Computed values

monoclinic AlIn$_4$GaP$_4$As$_2$ (Cm) / LAK (remark: doubtful: it includes the strain energy of another functional's geometry) / E$_{mix}$ (ref. In$_5$GaP$_4$As$_2$ and Al$_5$GaP$_4$As$_2$, both Cm) 22.12 meV/atom